Calculated properties

We ran the study of adsorption in HSE06+D4 (starting from r2SCAN's structures) on orthorhombic YAu₃Zn₂(012) surface (space group Pmmn) and found that its H* adsorption energy ΔE_ads (hybrid DFT, HSE06+D4) is -0.40 eV, its CO adsorption energy (HSE06+D4) is -0.88 eV and its hydrogen adsorption energy minus CO adsorption energy from HSE06 with the D4 dispersion correction is 0.48 eV.

When Li4GeSe4 (space group Pnma) is calculated with DFT-HSE06, the theoretical E_g (direct) is 2.74 eV and the theoretical fundamental gap including spin–orbit effects is 2.47 eV.

We ran DFT-r2SCAN on a neutral La vacancy in LaPt2B (space group P6222) (La-rich) and found that its formation energy E_f is 3.83 eV.

When monoclinic Mg₈Mo₁₆O₃₁N (space group Cm) is calculated with r2SCAN+U, the bulk modulus B is 158 GPa.

We ran r2SCAN+U on triclinic Ga₂Si₄O₁₁ (space group P1) (ISPIN = 1) and found that its crystal density is 3.10 g/cm³.

We ran DFT-r2SCAN on SrYSc4Ga2Si2S2 (space group Pmmn) and found that its G is 59 GPa and its Young's modulus E is 143 GPa.

When TiPd2Be (space group Fm-3m) is calculated with DFT-r2SCAN, the magnetization M is 0.00 μB per atom.

We ran DD-r2SCANH with spin-orbit coupling on orthorhombic Cu₃TaSe₂S₂ (space group Cmm2) and found that its excess of the smallest direct bandgap over the fundamental bandgap at the DD-r2SCANH level is 0.54 eV.

When the (001) surface of Ti3Au2Al4 (space group I4/mmm) (slab: large) is calculated with DFT-r2SCAN, the meta-GGA (r2SCAN) adsorption energy for *F is 0.69 eV.

When monoclinic BeAl₂Si₃₄C₃₆ (space group Cm) is calculated with DFT-r2SCAN, the bulk modulus B is 223 GPa.

When tetragonal CaMgAlPN₄(211) surface (space group I4̄) is calculated with DFT-r2SCAN, the surface formation energy is 2.05 J/m².

When monoclinic Ag₂In₈SbAs₆Te₃ (space group C2) is calculated with DFT-r2SCAN, the ΔH_f is -0.32 eV/atom.

We ran DFT-r2SCAN on hexagonal ordered Rb₀.₅Na₀.₅DyO₂ (space group P6₃mc) and found that its cell volume per atom is 15.5 Å³ per atom.

We ran DFT-r2SCAN on triclinic Cu₅₅Au₄Si₇ (space group P1̄) and found that its crystal density is 9.42 g/cm³, its formation energy with respect to competing phases is 33 meV/atom, its cohesive energy is 3.97 eV/atom and its Fermi-level density of states is 0.27 per eV per atom.

We ran r2SCAN+rVV10 on rhombohedral Na₂Ca₂Y₃Bi₄Se₂ (space group R3̄m) (ISPIN = 1) and found that its crystal density is 5.98 g/cm³, its cohesive energy is 3.96 eV/atom and its Fermi-level density of states is 0.183 per eV per atom.

When orthorhombic LiSi₂N₃ (space group Cmc2₁) is calculated with DFT-HSE06, the magnetization M is 0.00 μB per atom.